According to MACE-MPA-0 (machine-learned potential), a neutral P vacancy defect (site 2 of 2) in Sc8P3S4 in C2/m (30 atoms per supercell, pure elements as reference) has an E_form of 3.38 eV.

According to HSE06, a neutral In vacancy defect (site 3 of 5) in In5AlN5As in P1 (24 atoms per supercell, pure elements as reference) (remark: doubtful: it includes the strain energy of another functional's geometry) has an E_form of 5.61 eV.

At the r2SCAN+SOC level, a neutral Zn vacancy defect in Sc4Rh2PdZn in R-3m (32 atoms per supercell, pure elements as reference) (remark: doubtful: it includes the strain energy of another functional's geometry) shows an E_form of 0.77 eV.

According to HSE06, a neutral S vacancy defect (next to 3 Li, 2 Mn and 1 Sc) in Li2ScMnS4 in P2/m (32 atoms per supercell, pure elements as reference) (remark: doubtful: it includes the strain energy of another functional's geometry) has an E_form of -0.02 eV.

According to PBEsol, a neutral Sc vacancy in ScTi2Co3 in P4/mmm (24-atom cell, from the pure elements) has an E_form of 2.77 eV.

According to PET-OMat-S (machine-learned potential), a neutral N vacancy (site 5 of 8) in Ga2AlB5N8 in Pm (32-atom cell, from the pure elements) has an E_form of 5.46 eV.

According to HSE06, a neutral Ni-on-Ti antisite (site 2 of 2) in Ti3Ni4As4 in I-42m (33-atom cell, from the pure elements) (remark: doubtful: it includes the strain energy of another functional's geometry) has an E_form of 3.29 eV.

According to PBEsol, a neutral Zr vacancy (site 1 of 2) in Zr3Ti2N5 in I4/mmm (50-atom cell, from the pure elements) (remark: doubtful) has an E_form of 3.65 eV.

At the LDA level, a neutral Ge vacancy defect (site 2 of 4) in ordered Sn0.2Ge0.8S0.4Se0.6 in R3m (40 atoms per supercell, pure elements as reference) shows an E_form of 0.46 eV.

At the r2SCAN+SOC level, neutral C in an interstitial position in Ba3Pt7Sn2 in C2/m (36 atoms per supercell, pure elements as reference) (remark: doubtful: it includes the strain energy of another functional's geometry) shows an E_form of 1.47 eV.

According to HSE06, a neutral Zr vacancy (17-fold site) in Zr5Sn3S in P63/mcm (36-atom cell, from the pure elements) (remark: doubtful: it includes the strain energy of another functional's geometry) has an E_form of 2.59 eV.

According to r2SCAN, neutral Cu in an interstitial position in MgCr2Te4 in Fd-3m (28 atoms per supercell, pure elements as reference) has an E_form of 0.81 eV.